Computed values

Q: What does r²SCAN give for Sc2Co3Ga (space group R-3m) (pressure: 10 GPa)?
A: The a is 4.907 Å, the length of lattice vector c is 11.29 Å, the mass per unit volume is 7.119 g cm⁻³, the average nearest-neighbor distance is 2.487 Å, the shortest bond length from Ga to its first coordination sphere is 2.355 Å and the first-shell Ga bond distance (max.) is 2.355 Å.

Task: estimate the r²SCAN result for ordered Ge0.25Si0.75 (space group R-3m).
Answer: a 3.885 Å, length of lattice vector c 38.05 Å, mass per unit volume 3.143 g cm⁻³ and average nearest-neighbor distance 2.365 Å

Q: What does GGA-PBEsol give for GaAl2PAs2 (space group I-4m2) ((001) biaxial strain, ε = +3.6%)?
A: The a is 4.108 Å, the length of lattice vector c is 16.14 Å, the mass per unit volume is 3.712 g cm⁻³, the average nearest-neighbor distance is 2.446 Å, the shortest bond length from As to its first coordination sphere is 2.471 Å and the first-shell As bond distance (max.) is 2.478 Å.

Task: estimate the r²SCAN result for SrIr2In2 (space group I4/mmm).
Answer: a 4.505 Å, length of lattice vector c 11.07 Å, mass per unit volume 10.37 g cm⁻³ and average nearest-neighbor distance 2.746 Å

Q: What does GGA-PBEsol give for ordered Mg0.5Zn0.5 (space group Cmcm)?
A: The a is 3.138 Å, the length of lattice vector b is 10.37 Å, the length of lattice vector c is 4.318 Å, the mass per unit volume is 4.238 g cm⁻³ and the average nearest-neighbor distance is 2.686 Å.

Task: estimate the r²SCAN result for ScTi5 (space group P-62m).
Answer: a 5.205 Å, length of lattice vector c 4.675 Å, mass per unit volume 4.303 g cm⁻³, average nearest-neighbor distance 2.898 Å and average distance between Ti and its 12 nearest neighbours 2.954 Å

Q: What does r²SCAN give for eta-Mn3N2 (space group I4/mmm)?
A: The a is 2.962 Å, the length of lattice vector c is 12.06 Å, the mass per unit volume is 6.055 g cm⁻³, the average nearest-neighbor distance is 1.996 Å, the shortest bond length from Mn to its first coordination sphere is 1.933 Å and the first-shell Mn bond distance (max.) is 2.095 Å.
As measured, it has a = 2.974, c = 12.126 Å (tetragonal).

Q: What does r²SCAN give for BaLa2HfO6 (space group R3)?
A: The a is 6.105 Å, the length of lattice vector c is 15.71 Å, the mass per unit volume is 6.774 g cm⁻³, the average nearest-neighbor distance is 2.212 Å and the average distance between La and its 6 nearest neighbours is 2.445 Å.